scalar-relativistic ωB97M-V gives a pair of neutral N and Al atoms in vacuum (lowest electronic state found, relative to the separate atoms) (remark: not checked against measurements) an energy relative to the separated atoms at R = 0.3 Å of 980.2 eV, an energy relative to the separated atoms at R = 0.35 Å of 679.8 eV, an energy relative to the separated atoms at R = 0.4 Å of 480.3 eV, an energy relative to the separated atoms at R = 0.45 Å of 345.8 eV, an energy relative to the separated atoms at R = 0.5 Å of 253.9 eV and an energy relative to the separated atoms at R = 0.6 Å of 144.9 eV.
scalar-relativistic CCSD(T) predicts that a pair of neutral Be and Hf atoms in vacuum (lowest electronic state found, relative to the separate atoms) (remark: not checked against measurements; lacks spin-orbit coupling, which matters here) has an energy relative to the separated atoms at R = 2.2 Å of -0.118 eV.
scalar-relativistic r2SCAN gives a pair of neutral Ge and Y atoms in vacuum (lowest electronic state found, relative to the separate atoms) (remark: not checked against measurements) an energy relative to the separated atoms at R = 0.7 Å of 605.5 eV, an energy relative to the separated atoms at R = 0.8 Å of 361.7 eV, an energy relative to the separated atoms at R = 0.9 Å of 228.3 eV, an energy relative to the separated atoms at R = 1 Å of 148.7 eV, an energy relative to the separated atoms at R = 1.1 Å of 98.11 eV and an energy relative to the separated atoms at R = 1.2 Å of 64.85 eV.
scalar-relativistic LDA gives a pair of neutral Ti and Hg atoms in vacuum (lowest electronic state found, relative to the separate atoms) (remark: not checked against measurements) an energy relative to the separated atoms at R = 0.3 Å of 9846.4 eV, an energy relative to the separated atoms at R = 0.35 Å of 6588.6 eV, an energy relative to the separated atoms at R = 0.4 Å of 4513.1 eV, an energy relative to the separated atoms at R = 0.45 Å of 3179.2 eV, an energy relative to the separated atoms at R = 0.5 Å of 2306.0 eV and an energy relative to the separated atoms at R = 0.6 Å of 1286.3 eV.
scalar-relativistic LDA gives a pair of neutral Te and W atoms in vacuum (lowest electronic state found, relative to the separate atoms) (remark: not checked against measurements) an energy relative to the separated atoms at R = 0.9 Å of 463.2 eV and an energy relative to the separated atoms at R = 1 Å of 294.1 eV.
scalar-relativistic PBE0 gives an isolated pair of neutral Mn and Nb atoms (lowest electronic state found, relative to the separate atoms) (remark: not checked against measurements) an energy relative to the separated atoms at R = 1.2 Å of 29.78 eV, an energy relative to the separated atoms at R = 1.3 Å of 15.70 eV, an energy relative to the separated atoms at R = 1.4 Å of 7.615 eV, an energy relative to the separated atoms at R = 1.5 Å of 3.272 eV, an energy relative to the separated atoms at R = 1.6 Å of 1.027 eV and an energy relative to the separated atoms at R = 1.8 Å of -0.758 eV.
scalar-relativistic ωB97M-V predicts that the isolated neutral Mn–Mn diatomic system (lowest electronic state found, relative to the separate atoms) (remark: not checked against measurements) has an energy relative to the separated atoms at R = 1.1 Å of 31.47 eV, an energy relative to the separated atoms at R = 1.2 Å of 18.06 eV, an energy relative to the separated atoms at R = 1.3 Å of 10.99 eV, an energy relative to the separated atoms at R = 1.4 Å of 7.606 eV, an energy relative to the separated atoms at R = 1.5 Å of 6.289 eV and an energy relative to the separated atoms at R = 1.6 Å of 5.275 eV.
scalar-relativistic r2SCAN predicts that a pair of neutral Ge and Tc atoms in vacuum (lowest electronic state found, relative to the separate atoms) (remark: not checked against measurements; r2SCAN's free Tc atom has a configuration that isn't the lowest in CCSD(T)) has an energy relative to the separated atoms at R = 1.6 Å of 7.061 eV, an energy relative to the separated atoms at R = 1.8 Å of -0.051 eV and an energy relative to the separated atoms at R = 2 Å of -2.747 eV.
scalar-relativistic PBE0 predicts that an isolated pair of neutral He and N atoms (lowest electronic state found, relative to the separate atoms) (remark: not checked against measurements) has an energy relative to the separated atoms at R = 0.6 Å of 21.46 eV, an energy relative to the separated atoms at R = 0.7 Å of 12.03 eV, an energy relative to the separated atoms at R = 0.8 Å of 7.505 eV, an energy relative to the separated atoms at R = 0.9 Å of 5.328 eV, an energy relative to the separated atoms at R = 1 Å of 4.254 eV and an energy relative to the separated atoms at R = 1.1 Å of 3.695 eV.
scalar-relativistic PBE0 gives a pair of neutral Ne and In atoms in vacuum (lowest electronic state found, relative to the separate atoms) (remark: not checked against measurements) an energy relative to the separated atoms at R = 3 Å of 0.030 eV.
scalar-relativistic CCSD(T) gives an isolated pair of neutral Cr and Sr atoms (lowest electronic state found, relative to the separate atoms) (remark: not checked against measurements) an energy relative to the separated atoms at R = 1.4 Å of 21.90 eV, an energy relative to the separated atoms at R = 1.6 Å of 10.15 eV, an energy relative to the separated atoms at R = 2 Å of 3.317 eV, an energy relative to the separated atoms at R = 2.2 Å of 1.741 eV, an energy relative to the separated atoms at R = 2.4 Å of 0.753 eV and an energy relative to the separated atoms at R = 2.6 Å of 0.157 eV.
scalar-relativistic ωB97M-V gives a pair of neutral Ar and V atoms in vacuum (lowest electronic state found, relative to the separate atoms) (remark: not checked against measurements) an energy relative to the separated atoms at R = 0.2 Å of 7988.8 eV, an energy relative to the separated atoms at R = 0.25 Å of 5097.8 eV, an energy relative to the separated atoms at R = 0.3 Å of 3350.1 eV, an energy relative to the separated atoms at R = 0.35 Å of 2291.6 eV, an energy relative to the separated atoms at R = 0.4 Å of 1617.3 eV and an energy relative to the separated atoms at R = 0.45 Å of 1170.3 eV.
scalar-relativistic CCSD(T) gives a pair of neutral Y and Tl atoms in vacuum (lowest electronic state found, relative to the separate atoms) (remark: not checked against measurements; lacks spin-orbit coupling, which matters here) an energy relative to the separated atoms at R = 1.8 Å of 13.05 eV, an energy relative to the separated atoms at R = 2 Å of 6.002 eV, an energy relative to the separated atoms at R = 2.4 Å of 0.287 eV and an energy relative to the separated atoms at R = 2.6 Å of -0.652 eV.
scalar-relativistic r2SCAN gives a pair of neutral Zn and Ag atoms in vacuum (lowest electronic state found, relative to the separate atoms) (remark: not checked against measurements) an energy relative to the separated atoms at R = 1.3 Å of 39.71 eV, an energy relative to the separated atoms at R = 1.4 Å of 24.89 eV, an energy relative to the separated atoms at R = 1.5 Å of 15.47 eV, an energy relative to the separated atoms at R = 1.6 Å of 9.460 eV, an energy relative to the separated atoms at R = 1.8 Å of 3.138 eV and an energy relative to the separated atoms at R = 2 Å of 0.590 eV.
scalar-relativistic Hartree-Fock gives a pair of neutral I and Tl atoms in vacuum (lowest electronic state found, relative to the separate atoms) (remark: not checked against measurements) an energy relative to the separated atoms at R = 0.4 Å of 9131.2 eV, an energy relative to the separated atoms at R = 0.45 Å of 6418.3 eV, an energy relative to the separated atoms at R = 0.5 Å of 4674.0 eV, an energy relative to the separated atoms at R = 0.6 Å of 2641.8 eV, an energy relative to the separated atoms at R = 0.7 Å of 1545.5 eV and an energy relative to the separated atoms at R = 0.8 Å of 944.0 eV.
scalar-relativistic MP2 gives a pair of neutral Ne and Ir atoms in vacuum (lowest electronic state found, relative to the separate atoms) (remark: not checked against measurements) an energy relative to the separated atoms at R = 0.7 Å of 352.6 eV and an energy relative to the separated atoms at R = 0.8 Å of 213.0 eV.
scalar-relativistic LDA gives a pair of neutral Al and Tl atoms in vacuum (lowest electronic state found, relative to the separate atoms) (remark: not checked against measurements) an energy relative to the separated atoms at R = 0.25 Å of 9860.7 eV, an energy relative to the separated atoms at R = 0.3 Å of 6330.5 eV, an energy relative to the separated atoms at R = 0.35 Å of 4269.6 eV, an energy relative to the separated atoms at R = 0.4 Å of 2982.5 eV, an energy relative to the separated atoms at R = 0.45 Å of 2128.2 eV and an energy relative to the separated atoms at R = 0.5 Å of 1545.7 eV.
scalar-relativistic ωB97M-V gives the isolated neutral Rb–Rb diatomic system (lowest electronic state found, relative to the separate atoms) (remark: not checked against measurements) an energy relative to the separated atoms at R = 0.3 Å of 8710.3 eV, an energy relative to the separated atoms at R = 0.35 Å of 5876.2 eV, an energy relative to the separated atoms at R = 0.4 Å of 4073.6 eV, an energy relative to the separated atoms at R = 0.45 Å of 2947.5 eV, an energy relative to the separated atoms at R = 0.5 Å of 2199.2 eV and an energy relative to the separated atoms at R = 0.6 Å of 1184.2 eV.
scalar-relativistic Hartree-Fock predicts that a pair of neutral Na and Ir atoms in vacuum (lowest electronic state found, relative to the separate atoms) (remark: not checked against measurements; lacks spin-orbit coupling, which matters here) has an energy relative to the separated atoms at R = 0.9 Å of 157.6 eV, an energy relative to the separated atoms at R = 1 Å of 101.1 eV, an energy relative to the separated atoms at R = 1.1 Å of 64.45 eV, an energy relative to the separated atoms at R = 1.2 Å of 41.37 eV, an energy relative to the separated atoms at R = 1.3 Å of 27.02 eV and an energy relative to the separated atoms at R = 1.4 Å of 18.20 eV.
scalar-relativistic Hartree-Fock gives a pair of neutral Ar and Mn atoms in vacuum (lowest electronic state found, relative to the separate atoms) (remark: not checked against measurements) an energy relative to the separated atoms at R = 3 Å of 0.386 eV, an energy relative to the separated atoms at R = 3.25 Å of 0.236 eV and an energy relative to the separated atoms at R = 3.5 Å of 0.142 eV.
scalar-relativistic ωB97M-V predicts that a pair of neutral As and La atoms in vacuum (lowest electronic state found, relative to the separate atoms) (remark: not checked against measurements) has an energy relative to the separated atoms at R = 1.3 Å of 65.77 eV, an energy relative to the separated atoms at R = 1.4 Å of 43.91 eV, an energy relative to the separated atoms at R = 1.5 Å of 28.60 eV, an energy relative to the separated atoms at R = 1.6 Å of 17.83 eV, an energy relative to the separated atoms at R = 1.8 Å of 5.463 eV and an energy relative to the separated atoms at R = 2 Å of -0.180 eV.
scalar-relativistic LDA gives a pair of neutral He and W atoms in vacuum (lowest electronic state found, relative to the separate atoms) (remark: not checked against measurements; lacks spin-orbit coupling, which matters here) an energy relative to the separated atoms at R = 2 Å of 0.359 eV, an energy relative to the separated atoms at R = 2.2 Å of 0.187 eV, an energy relative to the separated atoms at R = 2.4 Å of 0.093 eV, an energy relative to the separated atoms at R = 2.6 Å of 0.039 eV, an energy relative to the separated atoms at R = 2.8 Å of 0.009 eV and an energy relative to the separated atoms at R = 3 Å of -0.007 eV.
scalar-relativistic LDA predicts that a pair of neutral Kr and Ru atoms in vacuum (lowest electronic state found, relative to the separate atoms) (remark: not checked against measurements) has an energy relative to the separated atoms at R = 1.4 Å of 30.42 eV, an energy relative to the separated atoms at R = 1.5 Å of 19.50 eV, an energy relative to the separated atoms at R = 1.6 Å of 12.41 eV, an energy relative to the separated atoms at R = 1.8 Å of 4.569 eV, an energy relative to the separated atoms at R = 2 Å of 1.357 eV and an energy relative to the separated atoms at R = 2.2 Å of 0.192 eV.
scalar-relativistic r2SCAN gives a pair of neutral Be and Mo atoms in vacuum (lowest electronic state found, relative to the separate atoms) (remark: not checked against measurements) an energy relative to the separated atoms at R = 1.4 Å of 6.184 eV, an energy relative to the separated atoms at R = 1.5 Å of 4.175 eV, an energy relative to the separated atoms at R = 1.6 Å of 2.721 eV, an energy relative to the separated atoms at R = 1.8 Å of 0.849 eV, an energy relative to the separated atoms at R = 2 Å of -0.210 eV and an energy relative to the separated atoms at R = 2.2 Å of -0.807 eV.
scalar-relativistic r2SCAN gives a pair of neutral As and Re atoms in vacuum (lowest electronic state found, relative to the separate atoms) (remark: not checked against measurements; lacks spin-orbit coupling, which matters here) an energy relative to the separated atoms at R = 1 Å of 188.5 eV, an energy relative to the separated atoms at R = 1.1 Å of 119.0 eV, an energy relative to the separated atoms at R = 1.2 Å of 76.18 eV, an energy relative to the separated atoms at R = 1.3 Å of 48.21 eV, an energy relative to the separated atoms at R = 1.4 Å of 29.87 eV and an energy relative to the separated atoms at R = 1.5 Å of 17.19 eV.
scalar-relativistic PBE0 gives a pair of neutral Ti and Ru atoms in vacuum (lowest electronic state found, relative to the separate atoms) (remark: not checked against measurements) an energy relative to the separated atoms at R = 0.6 Å of 930.1 eV, an energy relative to the separated atoms at R = 0.7 Å of 524.2 eV, an energy relative to the separated atoms at R = 0.8 Å of 292.8 eV, an energy relative to the separated atoms at R = 0.9 Å of 166.9 eV, an energy relative to the separated atoms at R = 1 Å of 96.32 eV and an energy relative to the separated atoms at R = 1.1 Å of 54.88 eV.
scalar-relativistic r2SCAN predicts that a pair of neutral K and Sr atoms in vacuum (lowest electronic state found, relative to the separate atoms) (remark: not checked against measurements) has an energy relative to the separated atoms at R = 3.25 Å of 0.435 eV, an energy relative to the separated atoms at R = 3.5 Å of 0.111 eV, an energy relative to the separated atoms at R = 3.75 Å of -0.091 eV and an energy relative to the separated atoms at R = 4 Å of -0.202 eV.
scalar-relativistic CCSD(T) gives a pair of neutral He and Mg atoms in vacuum (lowest electronic state found, relative to the separate atoms) (remark: not checked against measurements) an energy relative to the separated atoms at R = 2 Å of 0.719 eV, an energy relative to the separated atoms at R = 2.2 Å of 0.488 eV, an energy relative to the separated atoms at R = 2.4 Å of 0.325 eV, an energy relative to the separated atoms at R = 2.6 Å of 0.211 eV, an energy relative to the separated atoms at R = 2.8 Å of 0.134 eV and an energy relative to the separated atoms at R = 3 Å of 0.083 eV.
scalar-relativistic MP2 gives a pair of neutral Lu and Bi atoms in vacuum (lowest electronic state found, relative to the separate atoms) (remark: not checked against measurements; lacks spin-orbit coupling, which matters here) an energy relative to the separated atoms at R = 1.2 Å of 144.3 eV, an energy relative to the separated atoms at R = 1.3 Å of 96.18 eV, an energy relative to the separated atoms at R = 1.4 Å of 63.96 eV, an energy relative to the separated atoms at R = 1.5 Å of 42.37 eV, an energy relative to the separated atoms at R = 1.6 Å of 27.90 eV and an energy relative to the separated atoms at R = 1.8 Å of 11.40 eV.
scalar-relativistic MP2 gives a pair of neutral Cl and Re atoms in vacuum (lowest electronic state found, relative to the separate atoms) (remark: not checked against measurements) an energy relative to the separated atoms at R = 0.4 Å of 3439.9 eV, an energy relative to the separated atoms at R = 0.45 Å of 2421.0 eV, an energy relative to the separated atoms at R = 0.5 Å of 1736.7 eV, an energy relative to the separated atoms at R = 0.6 Å of 956.2 eV, an energy relative to the separated atoms at R = 0.7 Å of 565.0 eV and an energy relative to the separated atoms at R = 0.8 Å of 342.8 eV.
scalar-relativistic CCSD(T) predicts that a pair of neutral F and Cl atoms in vacuum (lowest electronic state found, relative to the separate atoms) (remark: not checked against measurements) has an energy relative to the separated atoms at R = 1.4 Å of -1.444 eV and an energy relative to the separated atoms at R = 1.5 Å of -2.316 eV.
scalar-relativistic ωB97M-V predicts that a pair of neutral Sn and Xe atoms in vacuum (lowest electronic state found, relative to the separate atoms) (remark: not checked against measurements) has an energy relative to the separated atoms at R = 0.35 Å of 9747.9 eV, an energy relative to the separated atoms at R = 0.4 Å of 6834.0 eV, an energy relative to the separated atoms at R = 0.45 Å of 4940.6 eV, an energy relative to the separated atoms at R = 0.5 Å of 3654.9 eV, an energy relative to the separated atoms at R = 0.6 Å of 2060.6 eV and an energy relative to the separated atoms at R = 0.7 Å of 1220.9 eV.